First-principles data

Ti2GaC MAX phase (space group P63/mmc), +2.4% uniaxial strain along [0001]
functional: MS2
calculated E_gap: 0.00 eV

Cu2Al2SiGeSe8 (space group C2, no. 5)
functional: r2SCAN meta-GGA
calculated E_gap: 1.51 eV